Calculated properties

Task: estimate the PET-MAD-S 1.6 (machine-learned potential) result for Mg2Sc2Cu [I4/mmm].
Answer: average volume per atom 20.7 Å^3/atom

Q: What does BEEF-vdW give for CdAl4P4S [R3m]?
A: The average volume per atom is 21.7 Å^3/atom.

Q: What does r2SCAN+D3(BJ)+SOC give for TiPt2S2Se4 [P3m1] (pressure: 4 GPa)?
A: The average volume per atom is 19.1 Å^3/atom.

Task: estimate the PBEsol result for TiNb5 [Cmmm] (pressure: 7.5 GPa).
Answer: average volume per atom 16.6 Å^3/atom